Computed values

With GGA-PBEsol, we obtain for InAlN2 [P3m1] (+0.5% uniaxial strain along [0001]) a lattice constant a of 3.303 Å, a cell length c of 5.476 Å, a density ρ of 5.450 g/cm3, a mean nearest-neighbor separation of 1.956 Å, a distance from indium to the closest atom in its first coordination shell of 2.097 Å and a maximum distance from In to its first-shell neighbors of 2.182 Å.
With PET-OMat-S+D3(BJ) (machine-learned potential), we obtain for In2S3 [R-3m] (+1% uniaxial strain along [1-100]) a strain energy of 0.640 meV atom⁻¹ and a longitudinal stress in uniaxial tension (+) or compression (−) of 0.923 GPa.
Calculations on a sheet of SrBiSe2F (on the lattice of SrBiS2F) with LAK yield a hole effective mass (harmonic mean over directions) of 0.149 m₀.
With PBE+U, we obtain for Cu2H2OS [Pm, #6] (remark: doubtful: it relaxed to a cell whose proportions differ from the given one's by over 8%) an average volume per atom of 12 A^3/atom.
With GGA-PBE, we obtain for In4Ga4P5As3 [Cm, #8] a computed Eg of 0.3 eV.
Calculations on FeNi3B2 [Fmm2, #42] (+0.75% (100) biaxial strain) with PET-OMat-S (machine-learned potential) yield a strain energy of 1.290 meV atom⁻¹ and an average in-plane normal stress (+ tensile, − compressive) of 3.057 GPa.
With HSE06@PBE, we obtain for a 2D form of GeBi2Te4 (uniaxial ΔL/L0 = -0.8% along the in-plane direction orthogonal to a shortest lattice vector) a computed minimum direct band gap of 1.489 eV.
With PBE+D3(BJ), we obtain for WMo2VS8 [P3m1, #156] (+3% (0001) biaxial strain) a lattice strain Δd/d0 of the (0001) planes of -0.957 %.
Calculations on Si3Ge2Sn [Imm2, #44] (+2.4% (001) biaxial strain) with GGA-PBEsol yield a strain energy of 10.01 meV atom⁻¹ and an average in-plane normal stress (+ tensile, − compressive) of 2.846 GPa.
With GW (G₀W₀@PBE), we obtain for cubic BaTiO3 a computed Eg of 3.1 eV. Experimentally, it has a band gap of 3.41 eV (thermal gap from high-temperature equilibrium conductivity (above 600 C), conductivity minimum vs PO2).
Calculations on Fe2Co3Pt3 [P-4m2, #115] with RPBE yield a DOS within ~0.2 eV of EF of 0.813 states/eV per atom, a spin polarisation near the Fermi level of -58.96 % and a maximum spin magnetic moment on a single atom of 3.059 μ_B.
Calculations on anatase-type SnO2 with HSE06@PBE yield a computed Eg of 3.3 eV. Measurements on SnO2 (P42/mnm) find a band gap of 3.5 eV (approximate).
With GGA-PBEsol, we obtain for L10 NiCu [P4/mmm] (-0.8% biaxial strain in the (001) plane) a lowest zone-center optical phonon frequency (negative if imaginary) of 196.8 cm-1.
With PBE0, we obtain for V2Mo2O11 [R-3m] (-1.5% uniaxial strain along [0001]) a computed Eg of 2.4 eV.
Calculations on Nb2C [P-3m1] (at 12 GPa) with CHGNet 0.3.0 (machine-learned potential) yield an average volume per atom of 14 A^3/atom.
Calculations on LaH3 [Fm-3m] (-0.5% uniaxial strain along [110]) with MACE-MPA-0 (machine-learned potential) yield an average volume per atom of 11 A^3/atom.
Calculations on SnSi9 [I-4m2, #119] (-0.5% uniaxial strain parallel to [001]) with GGA-PBEsol yield a mean transverse strain ε_trans of 0.146 %.
With GGA-PBEsol, we obtain for HgIn5 [P-6m2, #187] a computed Eg of 0.0 eV.
With Stillinger-Weber (force field), we obtain for HgZn3S2Se2 [Amm2] (+2% biaxial strain in the (010) plane, other dimensions held) a strain energy of 9.513 meV atom⁻¹ and an average in-plane normal stress (+ tensile, − compressive) of 3.279 GPa.
Calculations on BaSr2Ti3O9 [P-3m1, #164] (+1.5% (0001) biaxial strain) with r²SCAN (remark: doubtful: the result may have an error that comes from the set-up or the analysis) yield a me* of 0.63 m₀.
Calculations on GaAlNP [P3m1, #156] (+1% uniaxial strain parallel to [0001]) with PET-OMat-S (machine-learned potential) yield an average volume per atom of 16 A^3/atom.
Calculations on GaVC2 [P63mc] with GGA-PBE yield a me* of 0.80 m₀.
With rSCAN, we obtain for HfV2O6 [C222, #21] (spin-paired calculation) a DOS within ~0.2 eV of EF of 0.670 states/eV per atom.
Calculations on anhydrite (CaSO4) [Cmcm] (-0.5% biaxial strain in the (100) plane) with GGA-PBEsol yield a me* of 0.53 m₀.
Calculations on SnZnO2 [R-3m, #166] (under an applied pressure of 12 GPa) with LDA yield an average volume per atom of 11 A^3/atom.
With HSE06, we obtain for LaLuO3 [P3m1, #156] (-0.8% (0001) biaxial strain) a computed Eg of 5.7 eV. In the lab, unstrained LaLuO3 (perovskite, Pnma) shows an optical gap of 5.6 eV.
With LDA, we obtain for Cs2ZrF4Br2 [P4/mmm, #123] (+2% uniaxial strain parallel to [001]) (remark: doubtful: it includes the strain energy of another functional's geometry) a strain energy of 5.277 meV atom⁻¹.
Calculations on OsRuAs4 [P2/m, #10] (-0.75% uniaxial strain parallel to [001]) with GGA-PBE yield an average volume per atom of 17 A^3/atom.
Calculations on Y2GaSn2Bi [Amm2, #38] with GGA-PBE yield a formation energy from the elements of -0.5 eV atom⁻¹.
Calculations on Sb2S3 [C2/m] (-4.5% uniaxial strain along [100]) with revPBE+D3(BJ) (remark: doubtful: the k-points may have missed a band edge, or a crossing of bands) yield a hole effective mass (harmonic mean over directions) of 0.498 m₀.
Calculations on Ga6As5Sb [Cm, #8] with GFN1-xTB (tight binding) yield a modulus of rigidity (Hill average) of 28.16 GPa, a VRH Young's modulus of 72.33 GPa, a νH of 0.284, an empirical-model Hv of 4.252 GPa, a longitudinal sound speed in the polycrystalline material of 4.285 km/s and a polycrystalline transverse sound velocity of 2.352 km/s.
Calculations on In2TeS [Ima2] (at 4 GPa) with r²SCAN yield a maximum distance from Te to its first-shell neighbors of 2.794 Å and a volume change of -11.69 %.